Task: estimate the r2SCAN+rVV10 with HSE06 band edges result for ML SnO supported on Nb2CS2 (remark: this method failed a lab check: a barrier's change between two contacts, against spectra).
Answer: n-SBH 3.05 eV and p-SBH 0.937 eV

Task: estimate the r2SCAN+rVV10 with HSE06 band edges result for F-43m AlAs(110) on Pnma Sr3GeO(100).
Answer: VBO (AlAs − Sr3GeO) -1.56 eV and CBO (AlAs − Sr3GeO) -0.237 eV

Task: estimate the r2SCAN+rVV10 with HSE06 band edges result for hexagonal BN(0001) covered by tetragonal Ti5Te4(110), coincidence cell 2 (remark: this method failed a lab check: a barrier's change between two metals on one substrate).
Answer: n-SBH 2.48 eV and p-SBH 3.04 eV

Task: estimate the r2SCAN+rVV10 with HSE06 band edges result for the tetragonal LiOH(001)/cubic BaO(100) heterojunction.
Answer: VBO (LiOH − BaO) -2.36 eV and CBO (LiOH − BaO) 0.601 eV

Task: estimate the r2SCAN+rVV10 result for cubic BaMoO3(100) on top of tetragonal Ni3P(100), coincidence cell 2.
Answer: work of separation 2.04 J/m2, shortest distance across the interface 1.87 Å and work function of BaMoO3 minus that of Ni3P -1.74 eV

Q: What does r2SCAN+rVV10 with HSE06 band edges give for the cubic PbF2(111)/InSe(0001) (P-6m2) heterojunction?
A: The VBO (PbF2 − InSe) is -2.13 eV and the CBO (PbF2 − InSe) is 2.19 eV.

Q: What does r2SCAN+rVV10 with HSE06 band edges give for R-3m NaHF2(01-12) on Pnna GeAsSe(001)?
A: The VBO (NaHF2 − GeAsSe) is -3.79 eV and the CBO (NaHF2 − GeAsSe) is 3.35 eV.

Q: What does r2SCAN+rVV10 with HSE06 band edges give for 1L-PtS2/1L-MoS2 (remark: this method failed a lab check: barrier for holes)?
A: The VBO (MoS2 − PtS2) is 0.646 eV.

Q: What does r2SCAN+rVV10 with HSE06 band edges give for Pmmn Cu3Al(100) on R-3m B(11-20), fit 3 (remark: this method failed a lab check: a barrier's change between two metals on one substrate)?
A: The n-SBH is 1.97 eV and the p-SBH is 0.0796 eV.

Q: What does r2SCAN+rVV10 with HSE06 band edges give for the cubic ZnS(100)/tetragonal Cu2ZnGeS4(001) heterojunction?
A: The VBO (ZnS − Cu2ZnGeS4) is -0.0977 eV and the CBO (ZnS − Cu2ZnGeS4) is 1.64 eV.

Task: estimate the r2SCAN+rVV10 result for matlockite-type PbBrF(001) on top of B3 BeTe(110).
Answer: work of separation 0.158 J/m2, shortest distance across the interface 3.72 Å and interface dipole Δ 0.0295 eV

Task: estimate the r2SCAN+rVV10 with HSE06 band edges result for I-42d ZnSnP2(100) on I4/mmm Sr4As2O(001).
Answer: VBO (ZnSnP2 − Sr4As2O) 0.136 eV and CBO (ZnSnP2 − Sr4As2O) 0.105 eV